With HSE06, we obtain for a Nb dopant on a Zr site adjacent to the O vacancy in monoclinic zirconium dioxide (charge -1, spin 1, on the O site with 4 Zr at a mean 2.21 Å, about C1 symmetry, nucleus: Zr with 7 O at 2.05 to 2.29 Å, 3.43 Å from the atom with the most spin) (remark: hardly checked against measurements for such a metal; the isotropic part lacks core polarization) an anisotropic component (A∥ − A_iso)/2 of the ⁹¹Zr hyperfine tensor of 0.23 MHz.